trigonal FrK2Sc(PO4)2 (space group P-3m1, trigonal) / r2SCAN meta-GGA / in-plane electron effective mass m*ab: 1.3 mₑ / me* along c: 5.4 mₑ
orthorhombic La3InO6 (space group Cmc2_1, orthorhombic) / r2SCAN meta-GGA / me* along c: 0.55 mₑ / me* along b: 0.61 mₑ / conduction-band effective mass along a: 0.63 mₑ
CuIn2PS2 (space group I-4m2) / r2SCAN meta-GGA / in-plane electron effective mass m*ab: 0.095 mₑ / me* along c: 0.070 mₑ
monoclinic PmTmCl3 (space group C2/m, monoclinic) / r²SCAN+rVV10 / me* along b: 0.94 mₑ / electron effective mass at 2° from the c axis: 1.6 mₑ / effective electron mass at 2° to the a* axis: 22 mₑ
monoclinic InSb3S6 (space group P2_1/m, monoclinic) / r²SCAN+rVV10 / me* along b: 0.24 mₑ / electron effective mass at 16° from [101]: 3.4 mₑ / electron effective mass at 17° from [10−1]: 16 mₑ
rhombohedral Fr2NaGa3F12 (space group R-3m, rhombohedral) / r2SCAN meta-GGA / in-plane electron effective mass m*ab: 0.47 mₑ / me* along c: 0.52 mₑ
beta-magnesium sulfate / r2SCAN meta-GGA / conduction-band effective mass along a: 0.48 mₑ / me* along c: 0.51 mₑ / me* along b: 0.57 mₑ
monoclinic Cs2Sn3Sb2S10 (space group P2_1/c, monoclinic) / r²SCAN+rVV10 / me* along b: 0.93 mₑ / effective electron mass at 21° to the a* axis: 1.3 mₑ / me* along [10−1]: 2.8 mₑ
tetragonal Cu2MgSnTe4 (space group I-4, tetragonal) / r²SCAN+rVV10 / in-plane electron effective mass m*ab: 0.22 mₑ / me* along c: 0.26 mₑ
monoclinic MnSb4Se7 (space group Cm, monoclinic) / r²SCAN+rVV10 / me* along b: 0.13 mₑ / conduction-band effective mass along a: 0.17 mₑ / electron effective mass perpendicular to the ab plane: 14 mₑ
triclinic sodium tricyanomethanide (NaC4N3) (space group P-1, triclinic) / r2SCAN meta-GGA / electron effective mass at 27° from [11−1]: 3.3 mₑ / electron effective mass at 19° from the c axis: 7.2 mₑ / effective electron mass at 20° to the a* axis: 17 mₑ
orthorhombic Pb4MgTiNb2O12 (space group Pmm2, orthorhombic) / r2SCAN meta-GGA / me* along b: 0.81 mₑ / me* along c: 1.9 mₑ / conduction-band effective mass along a: 2.7 mₑ
triclinic Li2Ba6Pb3(P4O13)2(P2O7)2 (space group P-1, triclinic) / r2SCAN meta-GGA / electron effective mass at 14° from [110]: 1.1 mₑ / electron effective mass at 17° from [1−10]: 1.4 mₑ / electron effective mass perpendicular to the ab plane: 26 mₑ
tetragonal Cs2Cd2AsP (space group P4mm, tetragonal) / r²SCAN+rVV10 / in-plane electron effective mass m*ab: 0.19 mₑ / me* along c: 1.3 mₑ
orthorhombic Sr5Sn2P6 (space group Pbam, orthorhombic) / r²SCAN+rVV10 / me* along c: 0.13 mₑ / me* along b: 0.15 mₑ / conduction-band effective mass along a: 0.49 mₑ
RbSmSe2 (space group R-3m) / r²SCAN+rVV10 / in-plane electron effective mass m*ab: 0.46 mₑ / me* along c: 0.70 mₑ
monoclinic K2CeMgS4 (space group P2/m, monoclinic) / r²SCAN+rVV10 / me* along b: 12 mₑ
RbAgH2Cl4 (space group I222) / r²SCAN+rVV10 / conduction-band effective mass along a: 0.44 mₑ / me* along c: 0.48 mₑ / me* along b: 0.53 mₑ
tetragonal Cs3(AsF6)F (space group P4/mbm, tetragonal) / r2SCAN meta-GGA / me* along c: 13 mₑ
Cs3Mo2Br9 (space group P63/mmc) / r²SCAN+U+rVV10 / in-plane electron effective mass m*ab: 1.9 mₑ / me* along c: 37 mₑ
monoclinic C6H4AgNO2 (space group P2_1/c, monoclinic) / r²SCAN+rVV10 / me* along b: 1.7 mₑ / conduction-band effective mass along a: 2.2 mₑ / electron effective mass perpendicular to the ab plane: 18 mₑ
brenkite (Ca2(CO3)F2) / r2SCAN meta-GGA / me* along c: 2.1 mₑ / me* along b: 7.4 mₑ / conduction-band effective mass along a: 8.3 mₑ
orthorhombic ZnPdP2O7 (space group Imma, orthorhombic) / r2SCAN meta-GGA / me* along c: 1.0 mₑ / conduction-band effective mass along a: 2.7 mₑ
rhombohedral Ca2MnPuO6 (space group R-3, rhombohedral) / r²SCAN+U / in-plane electron effective mass m*ab: 1.7 mₑ / me* along c: 1.6 mₑ
monoclinic Rb2Ag3Cl5 (space group C2/m, monoclinic) / r²SCAN+rVV10 / me* along b: 0.41 mₑ / effective electron mass at 14° to the a* axis: 0.46 mₑ / electron effective mass at 14° from the c axis: 0.54 mₑ
trigonal TiMoTe3F (space group P3m1, trigonal) / r²SCAN+rVV10 / in-plane electron effective mass m*ab: 0.96 mₑ
monoclinic Li3YU2Te6 (space group C2/m, monoclinic) / r²SCAN+rVV10 / me* along b: 0.32 mₑ / effective electron mass at 5° to the a* axis: 0.36 mₑ / electron effective mass at 5° from the c axis: 0.50 mₑ
NH4CdCl3-type strontium hafnium selenide / r²SCAN+rVV10 / me* along b: 0.25 mₑ / conduction-band effective mass along a: 0.84 mₑ / me* along c: 1.4 mₑ
monoclinic Na4CaGe2Se6 (space group C2, monoclinic) / r²SCAN+rVV10 / electron effective mass at 8° from [101]: 0.46 mₑ / me* along b: 0.58 mₑ / me* along [10−1]: 3.7 mₑ
orthorhombic Fr2PdS2 (space group Immm, orthorhombic) / r²SCAN+rVV10 / me* along b: 1.2 mₑ / conduction-band effective mass along a: 1.5 mₑ / me* along c: 4.0 mₑ
triclinic BaAgF6 (space group P-1, triclinic) / r2SCAN meta-GGA / electron effective mass at 6° from [110]: 4.1 mₑ / electron effective mass at 17° from [1−11]: 12 mₑ
orthorhombic Y3O2(SeO3)2Cl (space group Pnma, orthorhombic) / r2SCAN meta-GGA / me* along b: 1.4 mₑ / me* along c: 5.5 mₑ / conduction-band effective mass along a: 8.1 mₑ